First-principles data

PBE+D3(BJ) run on VSeTe [P3m1] finished: density of states N(E) averaged over approximately EF ± 0.4 eV = 0.601 states/eV per atom, spin polarization near EF = -23.85 %, largest single-site spin moment (m_max) = 0.804 μ_B
DFT-LDA run on hexagonal close-packed yttrium, 8 GPa finished: density of states N(E) averaged over approximately EF ± 0.2 eV = 1.586 states/eV per atom, average band velocity magnitude at EF = 2.955 10⁵ m/s, intraband plasma frequency ωp (isotropic average) = 5.218 eV, in-plane Drude plasma frequency = 4.603 eV, c-axis Drude plasma frequency = 6.269 eV, direction-averaged ρλ = 7.746 10⁻¹⁶ Ω m²
r2SCAN meta-GGA run on Pb4C3Ge [R3m] (remark: doubtful: it includes the strain energy of another functional's geometry) finished: enthalpy of formation = 1.21 eV atom⁻¹
rev-vdW-DF2 run on H (hydrogen) [I4/mmm] finished: mean nearest-neighbor separation = 0.751 Å
GFN1-xTB (tight binding) run on ordered Si0.5Ge0.5 [P63mc], sheared by +1.5% between the [11-20] and [1-100] axes finished: E_strain = 0.681 meV/atom, shear stress = 0.583 GPa
GGA-PBE run on wurtzite cadmium(II) telluride finished: Hill shear modulus = 13.40 GPa, Young's modulus (Voigt–Reuss–Hill average) = 35.73 GPa, single-crystal elastic constant C11 = 54.65 GPa, single-crystal elastic constant C12 = 28.80 GPa, single-crystal elastic constant C13 = 22.66 GPa; vs experiment: CdTe (F-43m): shear modulus 13.9 GPa (polycrystal); CdTe (zincblende, F-43m): Young's modulus 37 GPa
GGA-PBEsol run on WNbCN [P4/mmm], same cell size and shape as TiNbCN finished: compression modulus = 389 GPa
rev-vdW-DF2 run on VGe2Sb [R3m] finished: V/N = 19.9 Å³ per atom